Calculated properties

With r2SCAN ΔSCF on r2SCAN+rVV10 geometries, we obtain for a surface Co atom (bonded to H and 9 Co; level with the adsorbate-free surface's top heavy atom; one of 2 alike) beside the adsorbed product of the step GeH4 → GeH3* + H* on uncovered (0001) face of cobalt (adsorption density 1.19 nm⁻²) (remark: its lab check passed, but had no case like this; the product may have lower forms; about the mean of a spin-split line) an EB(Co 2p3/2) − EB(substrate Co 2p3/2) of -0.07 eV, an initial-state Co 2p3/2 chemical shift referenced to the substrate signal of -0.09 eV and a core-hole screening contribution to the Co 2p3/2 BE shift relative to the substrate signal of 0.02 eV.